Simulation summary

We ran PBEsol on HSE06 geometries on V_O–La_Hf in m-HfO2 (charge +2, spin 1/2, on the O site with 3 Hf at a mean 2.08 Å, about C1 symmetry, nucleus: O with 3 Hf at 2.13 to 2.59 Å and 1 O at 2.39 Å, with the most spin) and found that its a_iso(¹⁷O) is -24.8 MHz, its uniaxial hyperfine constant b of the oxygen-17 nucleus (A∥ = a + 2b) is -75.7 MHz, its electric quadrupole interaction constant eQV_zz/h of O-17 is -6.60 MHz and its Voronoi spin population of the atom is 0.504 electrons.

We ran PBEsol on HSE06 geometries on H_i–H_i in low quartz (SiO2) (charge -1, spin 1/2, about C2 symmetry, nucleus: O with 2 Si at 1.58 to 1.69 Å, 2.61 Å from the atom with the most spin, mean of 2 alike) (remark: this charge is never the stable one) and found that its a_iso(¹⁷O) is -5.17 MHz, its uniaxial hyperfine constant b of the oxygen-17 nucleus (A∥ = a + 2b) is -3.78 MHz, its electric quadrupole interaction constant eQV_zz/h of O-17 is -5.10 MHz and its Voronoi spin population of the atom is 0.024 electrons.